* a free-standing (100) film of 6 cation layers cut from non-polar orthorhombic (Pbcn) HfO2, indexed on a 4.9 × 5.7 × 5.2 Å cell, with 2 H2O taken up on each face per 30 Å² cell: PBEsol on r2SCAN+rVV10 geometries (remark: not checked against measurements; sensitive to the arrangement of H) absolute difference in E_vac between the top and bottom surfaces 0.00 eV
* a free-standing (111) film of 5 cation layers cut from cubic (Fm-3m) ZrO2, with 2 H2O taken up on each face per 45 Å² cell: r2SCAN+rVV10 (remark: not checked against measurements; the film left that phase as it relaxed, and what it became depends on the search; sensitive to the arrangement of H) absolute difference in E_vac between the top and bottom surfaces 0.25 eV
* m-Hf₀.₅Zr₀.₅O₂ (001) slab in vacuum (P21/c, 6 cation layers), layered Hf/Zr ordering, 2 adsorbed HCl per face, 27 Å² surface cell: LDA on r2SCAN+rVV10 geometries (remark: not checked against measurements; sensitive to the arrangement of H) absolute difference in E_vac between the top and bottom surfaces 0.15 eV